DFT results

1. monoclinic C14H19NO5S in P21, #4: r²SCAN+rVV10 E_form -0.30 eV/atom
2. monoclinic Tl2TaF7 in C2/c, #15: r2SCAN meta-GGA F 2p orbital occupancy per atom 5.5, band center ε_2p − E_VBM of occupied F states -2.93 eV